HfCO4 in Cc by DFT-PBE -> calculated E_g 4.3 eV